DFT results

crystal, case, theory, remark, "O 1s binding energy shift without final-state effects, relative to the O average in the defect-free film [eV]", defect-induced initial-state shift in the O 1s binding energy of the same atom [eV]
amorphous InGaZnO4 of low density (4.75 g/cm³), "O atom (neighbours Zn at 1.98 Å (which has 4 O), Zn at 1.98 Å (4 O), In at 2.05 Å (4 O); 2.66 Å from the defect) at interstitial H (charge -1; as H on metal; nearest metals Ga at 1.6 Å, In at 2.3 Å, Zn at 2.7 Å, Ga at 3.0 Å and Ga at 3.0 Å)", DFT-r2SCAN, "not checked against measurements; a learned potential made the glass; usually not the lowest form at this charge; includes a lasting rearrangement of the glass; without the cell's charged background, about 0.2 eV higher per unit of positive charge; with the core hole its sign may differ", -0.72, -1.25